Computed values

crystal; symmetry; system; theory; r2SCAN molecular adsorption energy of H₂ [eV]
ZnCu₁₆NiGe₆(001); Pm; -; r2SCAN; -0.40
TiZnAl17As19; P1; (41-1) surface; r2SCAN; -0.41
NiMgSi₂O₆(110); P2₁/c; -; r2SCAN; -0.24
FeNi₂O₄(310); Fd3̄m; -; r2SCAN; -0.33
ZrCa₂O₄(010); Pmc2₁; -; r2SCAN; -0.17
LaSrPTe(112̄0); R3m; -; r2SCAN; -0.18
Cr₂FeS₄(201̄); C2/m; -; r2SCAN; -0.15
InCu₄Ni₂Sb(112); P4̄m2; -; r2SCAN; -0.23
Ru3Ge4As3; Im-3m; (211) surface; r2SCAN; -0.53
Zn₃Cu₂Ni₂Ge(110); Pn3̄m; -; r2SCAN; -0.20
RuSbAs(001); P2₁/c; -; r2SCAN; -0.61
Zn₂MgO₃(010); Cc; -; r2SCAN; -0.22
lambda-Ta2O5; Pbam; (010) surface; r2SCAN; -0.13
In₂Au₁₅Cu₂Nb(100); Pm; -; r2SCAN; -0.19
ReWO₆(100); Fm3̄m; -; r2SCAN; -0.13
TaMnO₂N(010); Cc; -; r2SCAN; -0.22
Ga₂Hf₂N(101̄0); P6₃/mmc; -; r2SCAN; -0.21
Hf₂CN(101̄4); R3̄m; -; r2SCAN; -0.14
Pt₃Nb(112); I4/mmm; -; r2SCAN; -0.34
Y12Ga3O5; Ia-3d; (110) surface; r2SCAN; -0.16
NiMgLiSb(110); F4̄3m; -; r2SCAN; -0.35
Ga₈Pd₃Sm₃(123); Immm; -; r2SCAN; -0.20
Ca₄CN₄(112̄); P2/m; -; r2SCAN; -0.09
Ba₂₀OTe₁₉(001); P1̄; -; r2SCAN; -0.13